Computed values

Formula, Space group, System, Functional, Result
tetragonal Sc4NiCu3, #123, "neutral Ni-site vacancy, 32-site supercell", vdW-DF3-opt2, electronic DOS in a window of about ±0.4 eV centered on the Fermi energy 0.819 states/eV per atom
monoclinic tungsten diarsenide, #12, "N replacing As (6-fold site), 1 of 24 replaced", r2SCAN+D3(BJ)-ATM, electronic DOS in a window of about ±0.4 eV centered on the Fermi energy 0.377 states/eV per atom
tetragonal TiCo2Ni, #123, -, PBEsol, electronic DOS in a window of about ±0.4 eV centered on the Fermi energy 0.993 states/eV per atom; spin polarisation of the electronic states near the Fermi level -42.17 %; largest atomic spin magnetic moment 0.887 Bohr magnetons
rhombohedral MgLaPt4Al2, #166, -, r2SCAN+SOC, electronic DOS in a window of about ±0.4 eV centered on the Fermi energy 0.360 states/eV per atom
triclinic AuSb2S2, #2, -, HSE06, electronic DOS in a window of about ±0.4 eV centered on the Fermi energy 0.178 states/eV per atom
hexagonal ZrNiCuAl, #187, "Ti replacing Zr (8-fold site), 1 of 8 replaced", PBEsol, electronic DOS in a window of about ±0.4 eV centered on the Fermi energy 0.579 states/eV per atom
hexagonal V5P3N, #193, "neutral vanadium-site vacancy (8-fold site), 36-site supercell", HSE06, electronic DOS in a window of about ±0.4 eV centered on the Fermi energy 0.554 states/eV per atom
tetragonal Ta4WCr, #123, "neutral W antisite on the Cr site, 24-site supercell", r2SCAN-L, electronic DOS in a window of about ±0.4 eV centered on the Fermi energy 1.026 states/eV per atom
tetragonal MgSc2Sn, #123, "neutral Mg antisite on the Sn site, 32-site supercell", r2SCAN, electronic DOS in a window of about ±0.4 eV centered on the Fermi energy 0.897 states/eV per atom
monoclinic Sr2Cu, #12, "neutral Cu-site vacancy, 36-site supercell", PBEsol, electronic DOS in a window of about ±0.4 eV centered on the Fermi energy 0.853 states/eV per atom
6R-tantalum disulfide, -, "Nb replacing Ta (site 2 of 2), 1 of 8 replaced", optB86b-vdW, electronic DOS in a window of about ±0.4 eV centered on the Fermi energy 0.533 states/eV per atom
cubic Sb5Se8, #216, -, r2SCAN, electronic DOS in a window of about ±0.4 eV centered on the Fermi energy 0.209 states/eV per atom